Simulation summary

CaBi2Se4 (space group #166), holes / r2SCAN with spin–orbit coupling (remark: The undoped crystal's own electrons and holes change the coefficient by 10 μV/K or more up to 10¹⁸ per cm³ at 600 K and up to 10¹⁹ at 900 K, and the second set's often at heavier doping and lower temperature too. Those values, of which some even have their sign reversed, hang on the gap, and on giving electrons and holes the same relaxation time. r2SCAN usually makes a gap too narrow. HSE06 gives these bands a gap of 0.58 eV) / (S²σ/τ)_max at T = 900 K subject to abs(S) ≥ 100 μV/K 11 ×10¹⁰ W/(m K² s)
HgGa4As4Se (space group #160), electrons / HSE06 with spin–orbit coupling / peak τ-scaled power factor σS²/τ at 600 K 3.2 ×10¹⁰ W/(m K² s)
kyawthuite (BiSbO4) (space group C2/c), holes / HSE06 with spin–orbit coupling / peak τ-scaled power factor σS²/τ at 300 K 26 ×10¹⁰ W/(m K² s) / peak τ-scaled power factor σS²/τ at 600 K 35 ×10¹⁰ W/(m K² s) / peak τ-scaled power factor σS²/τ at 900 K 38 ×10¹⁰ W/(m K² s)
Sr2LaNbO6 (space group #14), holes / r2SCAN with spin–orbit coupling (remark: The holes are so heavy that they may hop rather than move in bands, which the calculation assumes) / peak τ-scaled power factor σS²/τ at 300 K 15 ×10¹⁰ W/(m K² s) / peak τ-scaled power factor σS²/τ at 600 K 19 ×10¹⁰ W/(m K² s) / peak τ-scaled power factor σS²/τ at 900 K 20 ×10¹⁰ W/(m K² s)
BaVO2(AsO4) (space group #14), holes / HSE06 with spin–orbit coupling / peak τ-scaled power factor σS²/τ at 900 K 11 ×10¹⁰ W/(m K² s)
AgAuTeSe3 (space group #11), electrons / r2SCAN with spin–orbit coupling (remark: The undoped crystal's own electrons and holes change the coefficient by 10 μV/K or more up to 10¹⁹ per cm³ at 300 K, up to 10²⁰ at 600 K and up to 10²⁰ at 900 K, and the second set's often at heavier doping and lower temperature too. Those values, of which some even have their sign reversed, hang on the overlap, and on giving electrons and holes the same relaxation time. r2SCAN can close a real gap. HSE06 gives these bands a gap of 0.28 eV) / (S²σ/τ)_max at T = 600 K subject to abs(S) ≥ 100 μV/K 28 ×10¹⁰ W/(m K² s)
Y2SiO4Se (space group Pbcm), electrons / HSE06 with spin–orbit coupling / (S²σ/τ)_max at T = 300 K subject to abs(S) ≥ 100 μV/K 10 ×10¹⁰ W/(m K² s)
lutetium hafnate (Lu2Hf2O7) (space group #12), holes / HSE06 with spin–orbit coupling / peak τ-scaled power factor σS²/τ at 300 K 14 ×10¹⁰ W/(m K² s) / peak τ-scaled power factor σS²/τ at 600 K 23 ×10¹⁰ W/(m K² s) / peak τ-scaled power factor σS²/τ at 900 K 27 ×10¹⁰ W/(m K² s)